First-principles data

Crystal & Symmetry & System & Functional & Remark & Result \\
\hline
silver mercury fluoride AgHgF$_{6}$ & P$\bar{1}$ & neutral missing F atom (site 2 of 3), supercell size: 32 atoms, reference: pure elements & LDA & doubtful: it includes the strain energy of another functional's geometry & defect formation enthalpy ΔH$_{f}$ 1.44 eV \\
Y$_{2}$MnGa$_{8}$ intermetallic & Cmmm & substitutional Sr impurity at the Y site, substituted fraction x = 1/6 & PBEsol & - & average DOS within approximately ±0.4 eV of the Fermi level 0.483 states/eV per atom; near-E$_{F}$ spin polarization -31.01 %; M$_{tot}$ per cell 5.374 μB; highest spin magnetic moment among all atomic sites 1.952 μB \\